RPBE//rev-vdW-DF2 run on decomposition of adsorbed CH3N(CH3)CH2CH2NCH2 to adsorbed CH3N(CH3)CH2CH2N and adsorbed CH2 on Co/Si-terminated CoSi2(110) (remark: not checked against measurements) finished: ΔE of reaction with adsorbates at infinite separation = -0.87 eV
rev-vdW-DF2 run on pristine (111) facet of Ni, ordered monolayer of the phosphonic acid C10H6F17O3P (R-PO(OH)2 → RPO3H* + ½ H2, R = 1H,1H,2H,2H-perfluorodecyl), Γ = 2.4 molecules nm⁻², 1/cell (remark: this kind of calculation missed its lab check; such tilts were far too large) finished: tilt angle of the tails relative to the surface normal = 57 deg
r²SCAN + T-matrix run on 3C-SiC (F-43m), Pb on Si's site, neutral (remark: not checked against measurements) finished: frequency of the lowest phonon-scattering resonance, sharp or broad, determined from scattering phase shifts = 3.4 THz
r2SCAN run on Ag solute at the bcc Mo Σ7 (321)[-111] STGB, replacing Mo, 5.38 solute atoms per nm² (remark: the solute changed the boundary's structure) finished: shortest silver-silver distance = 2.73 Å, nearest-neighbour Ag–Mo spacing (minimum) = 2.78 Å, q_Bader(Ag solute) = -0.32 e, solute-induced expansion normal to the boundary (relative to the clean boundary) = 0.08 Å
rev-vdW-DF2//r²SCAN+rVV10 run on fluorinated rutile SnO2(110), with 9.3 F per nm², reaction Sn(CH3)3* + F* → Sn vacancy + SnF(CH3)3(g) at a top Sn atom (originally bonded to 5 O and 1 F), 1.29 nm² cell (remark: not checked against measurements; a state may be metastable; sensitive to the slab's thickness) finished: desorption energy of the etching product = 2.06 eV
HSE06//r²SCAN+rVV10 run on a single Ir adatom on monolayer 1T-HfS2 (remark: the same calculation in r2SCAN+rVV10 missed its lab check on barriers) finished: surface migration energy by the hopping mechanism, easiest direction = 0.475 eV
collision-limit rate theory on ωB97M-V//ωB97X-D3(BJ) run on the gas-phase protolysis Al(CH3O)2Cl + CH3OH → Al(CH3O)3 + HCl (remark: this method missed its lab check on rates; no saddle was found, and the real rate may be far lower) finished: upper bound on log10(reaction probability per collision) at 100 °C (high-pressure limit) = -4.6, upper bound on log10(reaction probability per collision) at 200 °C (high-pressure limit) = -3.9, upper bound on log10(reaction probability per collision) at 300 °C (high-pressure limit) = -3.4, upper bound on log10(reaction probability per collision) at 400 °C (high-pressure limit) = -3.1
RPBE on r²SCAN geometries run on substitutional yttrium on an tungsten site in a-Ta40W35Si25, sample mean, one value per site (remark: not checked against measurements; a learned potential made the glass; only 2 sites gave a value) finished: substitution energy relative to bulk Y and bulk W = 1.31 eV
r²SCAN+rVV10 run on H-terminated Ge(111) (one H per surface Ge atom), etch step (*Ge)3GeH + Br(g) → (*Ge)3Ge• + HBr(g) (Br• taking H), simulation cell of 1.25 nm² (remark: not checked against measurements) finished: E_des of the gaseous product = 0.27 eV
r2SCAN run on Ru2Al3 (I4/mmm, No. 139), vacancy-assisted silver migration, Ru-site substitutional–vacancy pair, vacancy also on the Ru site (remark: not checked against measurements) finished: impurity–vacancy binding energy (positive if attractive) = 0.26 eV
HISS run on a Ga dangling bond (backed by three N) near the interface of SiO2 on the polar faces of GaN, 0.7 Å into the GaN from interface 1, the Ga face, (0001), of GaN against SiO2, total charge 0, reaction: Ga-H → bare Ga + H on a nearby anion (remark: one path at one site in one model; more than one step, with one saddle converged; not checked against measurements) finished: activation energy of the forward reaction = 2.71 eV, E_TS − E_FS = 0.66 eV
LAK on r²SCAN geometries run on amorphous In-Zn mixed oxide with a molar In-to-Zn ratio of 1:2, In atom (bonded to 5 O; 3.86 Å from the defect) at an O vacancy with one H 2.6 Å away (charge -1; as H on metal; the missing O was bonded to 2 In and 1 Zn; the metals nearest to the vacant site are Zn at 1.7 Å, In at 1.7 Å, In at 1.9 Å, In at 3.2 Å and Zn at 3.7 Å) (remark: such values missed their lab check, which had only other elements; a learned potential made the glass; metals trap two of the electrons, and in HSE06 such forms are almost never as stable as charge +1) finished: C_Q (e²qQ/h) of ¹¹⁵In = 188 MHz
r²SCAN+rVV10 run on clean (010) face of orthorhombic NiSi (Pnma, shortest axis b), surface Ni atom (bonded to 4 Si, and to C and Ni of the adsorbate; 0.3 Å above the adsorbate-free surface's top heavy atom) beside intact adsorbed Ni(CO)4, areal coverage of 0.89 per square nanometer (remark: the thin slab distorts; the surface is metastable, as it has a lower form; partly dissociated, with a bond stretched by over 18%; at best metastable, as a reacted form is lower) finished: smallest bonded Ni–Si distance = 2.29 Å, max. Ni-Si bond distance = 2.40 Å, Ni–C(ads) bond length = 1.82 Å, Ni–Ni(adsorbate) bond length = 2.44 Å
rev-vdW-DF2 run on IrCp adsorbed on Ir(100) (remark: this method missed its lab check) finished: formation energy, ΔE_form, using solid Ir, CH4 gas and H2 gas as references = 3.89 eV
PBEsol on HSE06 geometries run on HfO2 (Pca21, No. 29), silicon-titanium pair (Si_Hf–Ti_Hf), charge +1, spin 1/2, about C1 symmetry, nucleus: Ti with 6 O at 1.84 to 2.24 Å, part of the defect, 5.13 Å from the atom with the most spin (remark: a lower, rearranged state exists; the electron may be partly the host's own) finished: Voronoi atomic spin population ρ = 0.000 electrons
r2SCAN run on amorphous Ga-Zn mixed oxide with a molar Ga-to-Zn ratio of 1:5, Zn atom (bonded to 3 O and 1 H; to 4 O without the defect; 1.86 Å from the defect) at an O vacancy holding two H (charge +2; as one H on metal and a hydroxyl; the missing O was bonded to 1 Ga and 3 Zn; nearest metals Ga at 1.8 Å, Zn at 1.9 Å, Zn at 2.5 Å, Ga at 3.2 Å and Zn at 3.2 Å) (remark: not checked against measurements; a learned potential made the glass; without the cell's charged background, about 0.2 eV higher per unit of positive charge; with the core hole its sign may differ) finished: initial-state ΔBE(Zn 1s) vs. the Zn mean in the defect-free film = 1.02 eV, change in the atom's initial-state Zn 1s binding energy on introducing the defect = 0.61 eV
optB88-vdW//rev-vdW-DF2 run on Al(acac)I adsorbed on Al/Cu-terminated η2-CuAl(001) (axes b < c < a), acac: acetylacetonate (remark: the same calculation in rev-vdW-DF2 missed its lab check) finished: formation energy with Al(s), CH4(g), H2O(g), HI(g) and H2(g) as reference species = -0.24 eV
r²SCAN ΔSCF run on amorphous In-Ga mixed oxide with a molar In-to-Ga ratio of 2:1, O atom (of a hydroxyl; neighbours In at 2.15 Å (which has 5 O), In at 2.18 Å (7 O), In at 2.32 Å (5 O); H at 1.006 Å; 1.01 Å from the defect) at interstitial H (charge -1; as a hydroxyl; nearest metals Ga at 2.4 Å, In at 2.5 Å, In at 2.7 Å, In at 2.7 Å and In at 2.8 Å) (remark: a learned potential made the glass; metals trap two of the electrons, and in HSE06 such forms are almost never as stable as charge +1; without the cell's charged background, about 0.2 eV higher per unit of positive charge) finished: ΔBE(O 1s) relative to the O mean in the defect-free film = 0.65 eV
HSE06 on r²SCAN geometries run on Si (Fd-3m, No. 227), Mn on Si's site at the perfect screw dislocation, Burgers vector 1/2⟨110⟩, line along ⟨110⟩, core structure: glide set, reconstructed with a double period, one defect per 15.4 Å of line (remark: not checked against measurements) finished: most stable charge state at the dislocation core with the Fermi level at mid-gap = 0.00 e, most stable charge state in the bulk with the Fermi level at mid-gap = 0.00 e, charge transition level ε(+1/0) in the bulk, relative to the VBM = 0.26 eV, charge transition level ε(0/-1) in the bulk, relative to the VBM = 0.61 eV, charge transition level ε(-1/-2) in the bulk, relative to the VBM = 1.00 eV
r2SCAN run on Si-site vacancy close to the SiO2/4H-SiC interface, model 3 with SiO2 on both polar faces, 0.6 Å into 4H-SiC from interface 1, the Si face (0001) against SiO2, site bonded to 3 C + 1 O (remark: one site in one model; one charge is only metastable; includes a wider rearrangement of the stack; the same calculation in HSE06 missed its lab check) finished: E_t − E_v (-3/-4), 4H-SiC = 3.12 eV
r²SCAN+rVV10 run on single B atom on a pristine freestanding 1H-WS2 monolayer, at a site where it displaces an atom of the sheet (remark: bonds of the sheet break open) finished: guest–midplane distance = 1.36 Å, lateral separation from the defect centre = 1.56 Å, d_min(guest B–sheet S) = 1.69 Å, d_min(guest B–sheet W) = 2.22 Å
r2SCAN run on a regular Si-O bond near the interface of amorphous HfO2 on amorphous SiO2, 1.3 Å into the amorphous SiO2 from interface 1, total charge 0, reaction: among the atoms of Si-O + NH3, a step that breaks Hf-O, Hf-O, Si-O, Si-N and N-H and forms Si-N and O-H (remark: one path at one site in one model; may include a change elsewhere in the stack; not checked against measurements) finished: energy of reaction (final minus initial state) = 0.47 eV
dielectric-dependent range-separated hybrid r²SCAN run on Co_Mo defect in a free-standing 2H-MoS2 monolayer (remark: a charge is only barely stable; such values missed their lab check) finished: (-/2-) CTL above the VBM = 2.63 eV, (-/2-) CTL below the CBM = 0.12 eV, CTL (-1/-2) w.r.t. vacuum = -4.03 eV
r2SCAN run on am-Ga2O3, O atom (bonded to 3 Ga; 2.45 Å from the defect) (the higher in coupling of 2 such) at interstitial H (charge -1; as a hydroxyl; nearest metals Ga at 2.5 Å, Ga at 2.6 Å, Ga at 3.1 Å, Ga at 3.1 Å and Ga at 3.2 Å) (remark: such values missed their lab check; a learned potential made the glass; metals trap two of the electrons; includes a lasting rearrangement of the glass) finished: ¹⁷O NMR quadrupolar coupling parameter C_Q = 6.84 MHz, quadrupolar asymmetry parameter η_Q = 0.25